* Si(111), with one H on each top Si atom, etch step (*Si)2SiBr2 + Br2(g) → (*Si)SiBr3 + *SiBr (Br2 breaking the Si-Si back bond; once the site has reacted with 1 HBr), 1.15 nm² cell: r²SCAN+rVV10 (remark: a ligand bridges two atoms, which the equation doesn't show; other bonds change too) ZPE(product) − ZPE(separated reactants) 0.00 eV